First-principles data

Formula	Space group	System	Method	Result
Li3Zn2SbO6	C2/m	carriers: electrons	PBEsol, with HSE06's band energies	mobility of electrons along the most favourable axis, calculated with full matrix elements 110 cm2/V·s; weighted electron mobility μ(m*_DOS/me)^(3/2) 28 cm2/V·s; electron momentum scattering time 25 fs; n-type Seebeck coefficient magnitude predicted by that model for 10¹⁸ carriers/cm³ 330 μV K⁻¹; percentage of n-type resistivity due to acoustic-phonon scattering, rounded to the nearest 5% 0.0 %; electron density-of-states effective mass (HSE06) 0.42 m0
PbBiTeI3	P3m1	carriers: electrons	PBEsol, with HSE06's band energies	mobility of electrons along the most favourable axis, calculated with full matrix elements 130 cm2/V·s; electron mobility perpendicular to the c axis 130 cm2/V·s; electron mobility along the c axis of a tetragonal, trigonal or hexagonal crystal 9 cm2/V·s; weighted electron mobility μ(m*_DOS/me)^(3/2) 47 cm2/V·s; electron momentum scattering time 22 fs; n-type Seebeck coefficient magnitude predicted by that model for 10¹⁸ carriers/cm³ 430 μV K⁻¹
Rb2MgSnO4	P2/m	carriers: electrons	PBEsol, with HSE06's band energies	mobility of electrons along the most favourable axis, calculated with full matrix elements 130 cm2/V·s; weighted electron mobility μ(m*_DOS/me)^(3/2) 21 cm2/V·s; electron momentum scattering time 22 fs; electron density-of-states effective mass (HSE06) 0.33 m0
rock-salt ZnO	Fm-3m	carriers: electrons	PBEsol, with HSE06's band energies	mobility of electrons along the most favourable axis, calculated with full matrix elements 410 cm2/V·s; weighted electron mobility μ(m*_DOS/me)^(3/2) 45 cm2/V·s; electron momentum scattering time 55 fs; n-type Seebeck coefficient magnitude predicted by that model for 10¹⁸ carriers/cm³ 260 μV K⁻¹; percentage of n-type resistivity due to acoustic-phonon scattering, rounded to the nearest 5% 0.0 %; electron density-of-states effective mass (HSE06) 0.23 m0
BaZnO2	P3_121	carriers: electrons	PBEsol, with HSE06's band energies	mobility of electrons along the most favourable axis, calculated with full matrix elements 72 cm2/V·s; in-plane (basal) mobility of electrons in a uniaxial crystal 61 cm2/V·s; electron mobility along the c axis of a tetragonal, trigonal or hexagonal crystal 72 cm2/V·s; weighted electron mobility μ(m*_DOS/me)^(3/2) 16 cm2/V·s; electron momentum scattering time 15 fs; n-type Seebeck coefficient magnitude predicted by that model for 10¹⁸ carriers/cm³ 330 μV K⁻¹
Pb2TeI2	P3m1	carriers: electrons	PBEsol, with HSE06's band energies	mobility of electrons along the most favourable axis, calculated with full matrix elements 270 cm2/V·s; electron mobility perpendicular to the c axis 270 cm2/V·s; electron mobility along the c axis of a tetragonal, trigonal or hexagonal crystal 1 cm2/V·s; weighted electron mobility μ(m*_DOS/me)^(3/2) 32 cm2/V·s; electron momentum scattering time 17 fs; n-type Seebeck coefficient magnitude predicted by that model for 10¹⁸ carriers/cm³ 330 μV K⁻¹
Mg3ZnO4	Pm-3m	carriers: electrons	PBEsol, with HSE06's band energies	mobility of electrons along the most favourable axis, calculated with full matrix elements 290 cm2/V·s; weighted electron mobility μ(m*_DOS/me)^(3/2) 48 cm2/V·s; electron momentum scattering time 51 fs; n-type Seebeck coefficient magnitude predicted by that model for 10¹⁸ carriers/cm³ 290 μV K⁻¹; percentage of n-type resistivity due to acoustic-phonon scattering, rounded to the nearest 5% 0.0 %; electron density-of-states effective mass (HSE06) 0.30 m0